First-principles data

| Crystal | Case | Theory | Remark | Transition level above valence band of amorphous La2O3 (+2/+1) [eV] |
|---|---|---|---|---|
| missing O atom near the interface of amorphous La2O3 with amorphous SiO2 | 0.5 Å into the amorphous La2O3 from interface 1 | HSE06 | one site in one model; the defect moves or rebonds away from this site; a lower state of another sort isn't counted; a lower structure may be missing; this method missed its lab check | 1.53 |